Relaxed structures from a DFT study of Bi on In's site in InP (F-43m)

They can include metastable forms and reference structures, such as a clean host or a free molecule. Learned potentials proposed many of the starting structures, and made any amorphous part.

A periodic cell (BiIn127P128, charge +2), relaxed in DD-r2SCAN (10.3% exact exchange):
256
Lattice="-11.784 11.784 11.784 11.784 -11.784 11.784 11.784 11.784 -11.784" pbc="T T T"
In 11.728 8.794 -8.794
In 8.793 11.728 -8.794
P 7.362 7.362 -7.362
P 13.265 7.366 -7.366
P 7.366 13.266 -7.366
P 10.309 10.31 -7.342
In 5.887 5.887 -5.887
In 11.779 5.888 -5.888
In 8.823 8.823 -5.87
In 5.887 11.779 -5.888
P 7.365 4.419 -4.419
P 13.258 4.421 -4.421
P 4.418 7.366 -4.419
P 10.313 7.362 -4.414
P 7.362 10.313 -4.414
P 4.42 13.259 -4.421
In 17.654 2.961 -2.961
In 2.96 17.654 -2.961
In 5.905 2.944 -2.944
In 11.783 2.948 -2.948
In 2.944 5.905 -2.944
In 8.838 5.889 -2.942
In 14.725 5.896 -2.946
In 5.888 8.838 -2.942
In 11.781 8.836 -2.937
In 2.947 11.783 -2.948
In 8.835 11.782 -2.937
In 5.895 14.726 -2.946
P 1.511 1.511 -1.511
P 7.374 1.475 -1.475
P 13.253 1.474 -1.474
P 19.125 1.475 -1.475
P 4.417 4.418 -1.482
P 10.313 4.419 -1.473
P 16.198 4.422 -1.471
P 1.474 7.375 -1.475
P 7.362 7.363 -1.475
P 13.257 7.365 -1.471
P 4.419 10.313 -1.473
P 10.309 10.31 -1.47
P 1.474 13.254 -1.474
P 7.364 13.257 -1.471
P 4.421 16.198 -1.471
P 1.474 19.126 -1.475
Bi -0.001 0 0
In 5.922 0 0
In 11.783 0 0
In 17.645 0 0
In 8.847 2.948 0.002
In 14.72 2.948 -0.003
In -0.001 5.922 0
In 5.895 5.896 0.005
In 11.783 5.892 0
In 2.948 8.847 0.002
In 8.836 8.836 0.001
In -0.001 11.784 0
In 5.891 11.784 0
In 2.948 14.721 -0.003
In -0.001 17.646 0
In 2.99 2.99 0.056
P 1.511 -1.511 1.511
P 7.374 -1.474 1.474
P 13.253 -1.474 1.474
P 19.125 -1.474 1.474
P -1.512 1.511 1.511
P 4.442 1.475 1.474
P 10.314 1.474 1.474
P 16.193 1.474 1.474
P 1.474 4.442 1.474
P 7.369 4.422 1.471
P 13.254 4.419 1.473
P -1.475 7.375 1.474
P 4.421 7.37 1.471
P 10.31 7.365 1.471
P 1.474 10.314 1.474
P 7.364 10.311 1.471
P -1.475 13.254 1.474
P 4.419 13.255 1.473
P 1.474 16.193 1.474
P -1.475 19.126 1.474
In 5.905 -2.944 2.944
In 11.783 -2.948 2.948
In 8.847 0.002 2.948
In 14.72 -0.002 2.948
In 11.784 2.948 2.948
In 17.662 2.944 2.944
In -2.945 5.905 2.944
In 8.842 5.896 2.946
In 14.729 5.889 2.942
In 0.002 8.847 2.948
In 5.895 8.842 2.946
In 11.786 8.836 2.937
In -2.948 11.783 2.948
In 2.947 11.785 2.948
In 8.835 11.786 2.937
In -0.003 14.721 2.948
In 5.888 14.73 2.941
In 2.944 17.663 2.944
In 17.654 -2.961 2.961
In 2.99 0.056 2.99
In 0.055 2.99 2.99
In 5.913 2.961 2.961
In 2.96 5.914 2.961
In -2.961 17.654 2.961
P 7.365 -4.419 4.419
P 13.258 -4.421 4.421
P 4.417 -1.482 4.418
P 10.313 -1.473 4.419
P 16.198 -1.471 4.422
P 1.474 1.475 4.442
P 7.369 1.471 4.422
P 13.254 1.473 4.419
P -1.482 4.418 4.418
P 4.421 4.422 4.422
P 10.309 4.421 4.421
P 16.202 4.419 4.419
P -4.419 7.366 4.419
P 1.47 7.37 4.422
P 7.365 7.365 4.418
P 13.254 7.362 4.414
P -1.474 10.313 4.419
P 4.421 10.309 4.421
P 10.309 10.31 4.409
P -4.422 13.259 4.421
P 1.473 13.255 4.419
P 7.362 13.255 4.414
P -1.471 16.198 4.422
P 4.418 16.202 4.419
In 5.887 -5.887 5.887
In 11.779 -5.888 5.888
In 2.944 -2.944 5.905
In 8.837 -2.942 5.888
In 14.725 -2.946 5.895
In -0.001 0 5.922
In 5.896 0.005 5.896
In 11.784 0 5.892
In -2.945 2.944 5.905
In 8.842 2.946 5.895
In 14.729 2.942 5.888
In 2.96 2.961 5.914
In -5.888 5.887 5.887
In 0.004 5.896 5.896
In 5.896 5.897 5.897
In 11.788 5.888 5.888
In -2.942 8.838 5.888
In 2.945 8.842 5.895
In 8.839 8.84 5.879
In -5.889 11.779 5.888
In -0.001 11.784 5.892
In 5.887 11.789 5.888
In -2.947 14.726 5.895
In 2.941 14.73 5.888
P 7.362 -7.362 7.362
P 13.265 -7.366 7.366
P 4.418 -4.419 7.366
P 10.313 -4.414 7.362
P 1.474 -1.474 7.375
P 7.362 -1.475 7.363
P 13.257 -1.471 7.365
P -1.475 1.475 7.375
P 4.421 1.471 7.37
P 10.31 1.471 7.365
P -4.419 4.419 7.366
P 1.47 4.422 7.37
P 7.365 4.418 7.365
P 13.254 4.414 7.362
P -7.363 7.362 7.362
P -1.475 7.363 7.363
P 4.418 7.365 7.365
P 10.302 7.366 7.366
P -4.415 10.313 7.362
P 1.47 10.311 7.365
P 7.366 10.302 7.366
P -7.367 13.266 7.366
P -1.471 13.257 7.365
P 4.414 13.255 7.362
In 11.728 -8.794 8.794
In 8.823 -5.87 8.823
In 5.888 -2.942 8.838
In 11.781 -2.937 8.836
In 2.948 0.002 8.847
In 8.836 0.001 8.836
In 0.002 2.948 8.847
In 5.895 2.946 8.842
In 11.786 2.937 8.836
In -2.942 5.889 8.838
In 2.945 5.896 8.842
In 8.839 5.879 8.84
In -5.871 8.823 8.823
In 0 8.836 8.836
In 5.878 8.84 8.84
In 11.839 8.794 8.794
In -8.794 11.728 8.794
In -2.937 11.782 8.836
In 2.936 11.786 8.836
In 8.793 11.84 8.794
P 10.309 -7.342 10.309
P 7.362 -4.414 10.313
P 4.419 -1.473 10.313
P 10.309 -1.47 10.31
P 1.474 1.474 10.314
P 7.364 1.471 10.311
P -1.474 4.419 10.313
P 4.421 4.421 10.309
P 10.309 4.409 10.309
P -4.415 7.362 10.313
P 1.47 7.365 10.311
P 7.366 7.366 10.302
P -7.342 10.31 10.309
P -1.47 10.31 10.31
P 4.409 10.31 10.309
P 10.272 10.273 10.273
In 8.793 -8.794 11.728
In -8.794 8.794 11.728
In 5.887 -5.888 11.779
In 2.947 -2.948 11.783
In 8.835 -2.937 11.782
In -0.001 0 11.784
In 5.891 0 11.784
In -2.948 2.948 11.783
In 2.947 2.948 11.785
In 8.835 2.937 11.786
In -5.889 5.888 11.779
In -0.001 5.892 11.784
In 5.887 5.888 11.789
In -2.937 8.836 11.782
In 2.936 8.836 11.786
In 8.793 8.794 11.84
P 7.366 -7.366 13.266
P 4.42 -4.421 13.259
P 1.474 -1.474 13.254
P 7.364 -1.471 13.257
P -1.475 1.474 13.254
P 4.419 1.473 13.255
P -4.422 4.421 13.259
P 1.473 4.419 13.255
P 7.362 4.414 13.255
P -7.367 7.366 13.266
P -1.471 7.365 13.257
P 4.414 7.362 13.255
In 5.895 -2.946 14.726
In 2.948 -0.002 14.721
In -0.003 2.948 14.721
In 5.888 2.942 14.73
In -2.947 5.896 14.726
In 2.941 5.889 14.73
P 4.421 -1.471 16.198
P 1.474 1.475 16.193
P -1.471 4.422 16.198
P 4.418 4.419 16.202
In -0.001 0 17.646
In 2.96 -2.961 17.654
In 2.944 2.944 17.663
In -2.961 2.961 17.654
P 1.474 -1.474 19.125
P -1.475 1.475 19.125

A periodic cell (BiIn127P128, charge +1, net moment 1 μB), relaxed in DD-r2SCAN (10.3% exact exchange):
256
Lattice="-11.784 11.784 11.784 11.784 -11.784 11.784 11.784 11.784 -11.784" pbc="T T T"
In 11.756 8.795 -8.795
In 8.795 11.756 -8.795
P 7.364 7.364 -7.364
P 13.264 7.35 -7.35
P 10.309 10.31 -7.353
P 7.35 13.265 -7.35
In 5.89 5.89 -5.89
In 11.781 5.881 -5.881
In 8.83 8.83 -5.88
In 5.88 11.781 -5.881
P 7.368 4.421 -4.421
P 13.258 4.414 -4.414
P 4.42 7.368 -4.421
P 10.312 7.363 -4.416
P 7.363 10.312 -4.416
P 4.413 13.259 -4.414
In 17.663 2.954 -2.954
In 2.953 17.664 -2.954
In 5.901 2.947 -2.947
In 11.782 2.943 -2.943
In 2.947 5.902 -2.947
In 8.839 5.891 -2.943
In 14.727 5.893 -2.945
In 5.89 8.839 -2.943
In 11.782 8.837 -2.942
In 2.943 11.783 -2.943
In 8.836 11.783 -2.942
In 5.892 14.727 -2.945
P 1.556 1.556 -1.556
P 7.369 1.474 -1.474
P 13.256 1.472 -1.472
P 19.136 1.474 -1.474
P 4.433 4.433 -1.481
P 10.311 4.419 -1.473
P 16.2 4.421 -1.472
P 1.473 7.369 -1.474
P 7.369 7.37 -1.474
P 13.256 7.365 -1.472
P 4.418 10.312 -1.473
P 10.311 10.312 -1.473
P 1.471 13.257 -1.472
P 7.365 13.257 -1.472
P 4.42 16.2 -1.472
P 1.474 19.137 -1.474
Bi -0.001 0 0.001
In 5.907 0 0
In 11.783 0 0
In 17.66 0 0
In 8.842 2.947 0.001
In 14.725 2.947 -0.001
In 2.988 2.989 0.028
In -0.001 5.907 0
In 5.903 5.903 0.003
In 11.783 5.892 0
In 2.947 8.842 0.001
In 8.84 8.841 0.001
In -0.001 11.784 0
In 5.891 11.784 0
In 2.947 14.726 -0.001
In -0.001 17.661 0
P 7.369 -1.474 1.474
P 13.256 -1.472 1.472
P 19.136 -1.474 1.474
P 4.431 1.474 1.474
P 10.311 1.472 1.472
P 16.198 1.474 1.474
P 1.474 4.431 1.474
P 7.367 4.421 1.472
P 13.255 4.419 1.473
P -1.475 7.369 1.474
P 4.42 7.368 1.472
P 10.311 7.365 1.472
P 1.471 10.311 1.472
P 7.365 10.311 1.472
P -1.473 13.257 1.472
P 4.418 13.256 1.473
P 1.473 16.199 1.474
P -1.475 19.137 1.474
P 1.556 -1.556 1.556
P -1.557 1.556 1.556
In 5.901 -2.947 2.947
In 11.782 -2.943 2.943
In 8.842 0.001 2.947
In 14.725 -0.001 2.947
In 11.784 2.943 2.943
In 17.665 2.947 2.947
In -2.948 5.902 2.947
In 8.84 5.893 2.945
In 14.728 5.891 2.943
In 0.001 8.842 2.947
In 5.892 8.841 2.945
In 11.785 8.837 2.942
In -2.944 11.783 2.943
In 2.943 11.785 2.943
In 8.836 11.785 2.942
In -0.002 14.726 2.947
In 5.89 14.729 2.943
In 2.947 17.666 2.947
In 17.663 -2.954 2.954
In 2.988 0.028 2.989
In 0.027 2.989 2.989
In 5.904 2.954 2.954
In 2.953 5.904 2.954
In -2.955 17.664 2.954
P 7.368 -4.421 4.421
P 13.258 -4.414 4.414
P 4.433 -1.481 4.434
P 10.311 -1.473 4.419
P 16.2 -1.472 4.421
P 1.474 1.474 4.432
P 7.367 1.472 4.421
P 13.255 1.473 4.419
P -1.481 4.434 4.434
P 4.419 4.42 4.42
P 10.309 4.414 4.414
P 16.199 4.421 4.421
P -4.421 7.368 4.421
P 1.471 7.368 4.421
P 7.363 7.363 4.416
P 13.255 7.363 4.416
P -1.473 10.312 4.419
P 4.413 10.309 4.414
P 10.309 10.31 4.415
P -4.415 13.259 4.414
P 1.472 13.256 4.419
P 7.363 13.256 4.416
P -1.472 16.2 4.421
P 4.42 16.2 4.421
In 5.89 -5.89 5.89
In 11.781 -5.881 5.881
In 2.947 -2.947 5.902
In 8.839 -2.943 5.891
In 14.727 -2.945 5.893
In -0.001 0 5.908
In 5.903 0.003 5.903
In 11.783 0 5.892
In -2.948 2.947 5.902
In 8.84 2.945 5.893
In 14.728 2.943 5.891
In 2.953 2.954 5.904
In -5.891 5.89 5.89
In 0.002 5.903 5.903
In 5.893 5.894 5.894
In 11.786 5.881 5.881
In -2.944 8.839 5.891
In 2.944 8.841 5.893
In 8.836 8.837 5.882
In -5.881 11.781 5.881
In -0.001 11.784 5.892
In 5.88 11.787 5.881
In -2.946 14.727 5.893
In 2.943 14.729 5.891
P 7.364 -7.364 7.364
P 13.264 -7.351 7.351
P 4.42 -4.421 7.368
P 10.312 -4.416 7.363
P 1.473 -1.474 7.369
P 7.369 -1.475 7.37
P 13.256 -1.472 7.365
P -1.475 1.474 7.369
P 4.42 1.472 7.368
P 10.311 1.472 7.365
P -4.421 4.421 7.368
P 1.471 4.421 7.368
P 7.363 4.416 7.363
P 13.255 4.416 7.363
P -7.365 7.364 7.364
P -1.475 7.37 7.37
P 4.415 7.363 7.363
P 10.303 7.35 7.351
P -4.417 10.312 7.363
P 1.471 10.311 7.365
P 7.35 10.303 7.351
P -7.351 13.265 7.351
P -1.473 13.257 7.365
P 4.416 13.256 7.363
In 11.756 -8.795 8.796
In 8.83 -5.88 8.83
In 5.89 -2.943 8.839
In 11.782 -2.942 8.837
In 2.947 0.001 8.842
In 8.84 0.001 8.841
In 0.001 2.947 8.842
In 5.892 2.945 8.841
In 11.785 2.942 8.837
In -2.944 5.891 8.839
In 2.944 5.893 8.841
In 8.836 5.882 8.837
In -5.88 8.83 8.83
In 0 8.841 8.841
In 5.881 8.837 8.837
In 11.811 8.795 8.795
In -8.796 11.756 8.796
In -2.942 11.783 8.837
In 2.941 11.785 8.837
In 8.795 11.812 8.796
P 10.227 10.228 10.228
P 10.309 -7.353 10.31
P 7.363 -4.416 10.313
P 4.418 -1.473 10.312
P 10.312 -1.473 10.312
P 1.471 1.472 10.311
P 7.365 1.472 10.311
P -1.473 4.419 10.312
P 4.413 4.414 10.309
P 10.309 4.415 10.31
P -4.417 7.363 10.312
P 1.472 7.365 10.311
P 7.35 7.351 10.303
P -7.353 10.31 10.31
P -1.473 10.312 10.312
P 4.414 10.31 10.31
In 8.795 -8.795 11.757
In 5.88 -5.881 11.781
In 2.943 -2.943 11.783
In 8.836 -2.942 11.783
In -0.001 0 11.784
In 5.891 0 11.784
In -2.944 2.943 11.783
In 2.943 2.943 11.785
In 8.836 2.942 11.785
In -5.881 5.881 11.781
In -0.001 5.892 11.784
In 5.88 5.881 11.787
In -8.796 8.795 11.756
In -2.942 8.837 11.783
In 2.941 8.837 11.785
In 8.795 8.795 11.812
P 7.35 -7.35 13.265
P 4.413 -4.414 13.259
P 1.471 -1.472 13.257
P 7.365 -1.472 13.257
P -1.473 1.472 13.257
P 4.418 1.473 13.256
P -4.415 4.414 13.259
P 1.472 4.419 13.256
P 7.363 4.416 13.256
P -7.351 7.35 13.265
P -1.473 7.365 13.257
P 4.416 7.363 13.256
In 5.892 -2.945 14.727
In 2.947 -0.001 14.726
In -0.002 2.947 14.726
In 5.89 2.943 14.729
In -2.945 5.893 14.727
In 2.943 5.891 14.729
P 4.42 -1.472 16.2
P 1.473 1.474 16.199
P -1.472 4.421 16.2
P 4.42 4.421 16.2
In 2.953 -2.954 17.664
In -0.001 0 17.661
In 2.947 2.947 17.666
In -2.955 2.954 17.664
P 1.474 -1.474 19.137
P -1.475 1.474 19.137

A periodic cell (BiIn127P128), relaxed in DD-r2SCAN (10.3% exact exchange):
256
Lattice="-11.784 11.784 11.784 11.784 -11.784 11.784 11.784 11.784 -11.784" pbc="T T T"
In 11.783 8.798 -8.798
In 8.797 11.784 -8.797
P 7.365 7.366 -7.366
P 10.309 10.31 -7.363
P 13.263 7.335 -7.335
P 7.335 13.264 -7.335
In 5.893 5.893 -5.893
In 11.782 5.873 -5.873
In 8.836 8.837 -5.889
In 5.873 11.783 -5.873
P 7.37 4.422 -4.422
P 13.258 4.407 -4.407
P 4.422 7.37 -4.422
P 10.311 7.364 -4.418
P 7.364 10.312 -4.418
P 4.406 13.258 -4.406
In 5.897 2.95 -2.95
In 11.782 2.938 -2.938
In 17.673 2.947 -2.947
In 2.949 5.898 -2.95
In 8.839 5.893 -2.945
In 14.728 5.891 -2.944
In 5.893 8.84 -2.945
In 11.784 8.838 -2.947
In 2.938 11.783 -2.938
In 8.837 11.784 -2.947
In 5.89 14.729 -2.944
In 2.947 17.673 -2.947
P 1.588 1.588 -1.588
P 7.363 1.474 -1.474
P 13.259 1.47 -1.469
P 19.146 1.474 -1.474
P 4.448 4.449 -1.48
P 10.31 4.418 -1.472
P 16.201 4.42 -1.472
P 1.473 7.364 -1.474
P 7.377 7.377 -1.474
P 13.255 7.366 -1.473
P 4.418 10.311 -1.472
P 10.314 10.314 -1.475
P 1.469 13.259 -1.469
P 7.365 13.256 -1.473
P 4.419 16.202 -1.472
P 1.473 19.147 -1.474
Bi -0.001 0 0.001
In 5.893 0 0
In 11.783 0 0
In 17.674 0 0
In 8.836 2.946 0
In 14.731 2.946 0.001
In 2.986 2.986 0.001
In -0.001 5.894 0
In 5.91 5.911 0.001
In 11.783 5.892 0
In 2.946 8.837 0
In 8.845 8.846 0.002
In -0.001 11.784 0
In 5.891 11.784 0
In 2.946 14.731 0.001
In -0.001 17.674 0
P 7.363 -1.474 1.474
P 13.259 -1.47 1.47
P 19.147 -1.474 1.474
P 4.42 1.474 1.474
P 10.308 1.47 1.47
P 16.203 1.474 1.474
P 1.473 4.421 1.474
P 7.365 4.42 1.473
P 13.257 4.418 1.472
P -1.474 7.364 1.474
P 4.419 7.366 1.473
P 10.312 7.366 1.474
P 1.469 10.309 1.47
P 7.365 10.312 1.474
P -1.47 13.259 1.47
P 4.418 13.257 1.472
P 1.473 16.204 1.474
P -1.475 19.147 1.474
P 1.588 -1.589 1.589
P -1.59 1.589 1.589
In 11.782 -2.938 2.939
In 17.673 -2.947 2.947
In 8.836 0 2.946
In 14.731 0 2.946
In 5.894 2.947 2.947
In 11.785 2.938 2.939
In 2.947 5.895 2.947
In 8.838 5.891 2.944
In 14.727 5.893 2.945
In -0.001 8.837 2.946
In 5.89 8.839 2.944
In 11.783 8.838 2.947
In -2.939 11.783 2.939
In 2.938 11.785 2.939
In 8.837 11.784 2.947
In 0 14.731 2.946
In 5.893 14.728 2.945
In -2.948 17.673 2.947
In 5.897 -2.95 2.95
In 2.986 0 2.987
In 17.67 2.95 2.95
In 0 2.987 2.987
In -2.951 5.898 2.95
In 2.949 17.67 2.95
P 7.37 -4.422 4.422
P 13.258 -4.407 4.407
P 4.448 -1.48 4.449
P 10.31 -1.472 4.419
P 16.201 -1.472 4.42
P 1.473 1.474 4.421
P 7.365 1.472 4.42
P 13.257 1.472 4.419
P -1.481 4.449 4.449
P 4.417 4.418 4.418
P 10.309 4.407 4.407
P 16.197 4.422 4.423
P -4.423 7.37 4.423
P 1.472 7.366 4.42
P 7.361 7.362 4.414
P 13.256 7.364 4.418
P -1.472 10.311 4.419
P 4.406 10.31 4.407
P 10.31 10.31 4.42
P -4.407 13.258 4.407
P 1.471 13.257 4.419
P 7.364 13.256 4.418
P -1.473 16.202 4.42
P 4.422 16.198 4.423
In 5.893 -5.893 5.893
In 11.782 -5.873 5.874
In 2.949 -2.95 5.898
In 8.839 -2.945 5.893
In 14.728 -2.944 5.891
In -0.001 0 5.894
In 5.91 0.001 5.911
In 11.783 0 5.892
In -2.951 2.95 5.898
In 2.947 2.947 5.895
In 8.839 2.944 5.891
In 14.727 2.945 5.894
In -5.894 5.893 5.894
In 0 5.911 5.911
In 5.89 5.891 5.891
In 11.784 5.873 5.873
In -2.946 8.84 5.894
In 2.943 8.839 5.891
In 8.833 8.834 5.886
In -5.874 11.783 5.874
In -0.001 11.784 5.892
In 5.873 11.785 5.873
In -2.945 14.729 5.891
In 2.944 14.728 5.894
P 13.263 -7.336 7.336
P 10.303 7.335 7.335
P 7.335 10.304 7.335
P -7.336 13.264 7.336
P 7.365 -7.366 7.366
P 4.422 -4.422 7.371
P 10.311 -4.418 7.364
P 1.473 -1.474 7.364
P 7.377 -1.474 7.377
P 13.255 -1.473 7.366
P -1.474 1.474 7.364
P 4.419 1.472 7.366
P 10.312 1.473 7.366
P -4.423 4.422 7.371
P 1.472 4.42 7.366
P 7.361 4.414 7.362
P 13.256 4.418 7.364
P -7.367 7.366 7.366
P -1.475 7.377 7.378
P 4.413 7.362 7.362
P -4.419 10.312 7.364
P 1.473 10.312 7.366
P -1.474 13.256 7.366
P 4.417 13.256 7.364
In 11.783 -8.798 8.798
In 8.836 -5.889 8.837
In 5.893 -2.945 8.84
In 11.784 -2.947 8.838
In 2.946 0 8.837
In 8.845 0.001 8.846
In -0.001 2.946 8.837
In 5.89 2.944 8.839
In 11.783 2.947 8.838
In -2.945 5.893 8.84
In 2.943 5.891 8.839
In 8.833 5.886 8.834
In -5.89 8.837 8.837
In 0.001 8.846 8.846
In 5.886 8.834 8.834
In 11.784 8.797 8.798
In -8.798 11.784 8.798
In -2.948 11.784 8.838
In 2.947 11.784 8.838
In 8.797 11.784 8.798
P 10.195 10.195 10.195
P 10.309 -7.363 10.31
P 7.364 -4.418 10.312
P 4.418 -1.472 10.311
P 10.314 -1.475 10.315
P 1.469 1.47 10.309
P 7.365 1.473 10.312
P -1.472 4.418 10.311
P 4.406 4.407 10.31
P 10.31 4.42 10.31
P 7.335 7.335 10.304
P -4.419 7.364 10.312
P 1.473 7.366 10.312
P -7.364 10.31 10.31
P -1.476 10.314 10.315
P 4.419 10.31 10.31
In 8.797 -8.797 11.784
In 5.873 -5.873 11.783
In 2.938 -2.938 11.783
In 8.837 -2.947 11.785
In -0.001 0 11.784
In 5.891 0 11.784
In -2.939 2.938 11.783
In 2.938 2.938 11.786
In 8.837 2.947 11.784
In -5.874 5.873 11.783
In -0.001 5.892 11.784
In 5.873 5.873 11.785
In -8.798 8.798 11.784
In -2.948 8.838 11.784
In 2.947 8.838 11.784
In 8.797 8.798 11.784
P 7.335 -7.335 13.264
P 4.406 -4.407 13.259
P 1.469 -1.47 13.26
P 7.365 -1.473 13.256
P -1.47 1.47 13.26
P 4.418 1.472 13.258
P -4.407 4.407 13.259
P 1.471 4.418 13.258
P 7.364 4.418 13.257
P -7.336 7.335 13.264
P -1.474 7.366 13.256
P 4.417 7.364 13.257
In 5.89 -2.944 14.729
In 2.946 0 14.731
In 0 2.946 14.731
In 5.893 2.945 14.728
In -2.945 5.891 14.729
In 2.944 5.893 14.728
P 4.419 -1.472 16.202
P 1.473 1.474 16.204
P -1.473 4.42 16.202
P 4.422 4.422 16.198
In 2.947 -2.947 17.673
In -0.001 0 17.675
In -2.948 2.947 17.673
In 2.949 2.95 17.67
P 1.473 -1.474 19.147
P -1.475 1.474 19.147
